compound & space group & method & mean atomic volume [Å³ per atom] \\
\hline
hexagonal SrZnSi$_{2}$N$_{4}$ & P6$_{3}$22, #182 & r2SCAN & 13 \\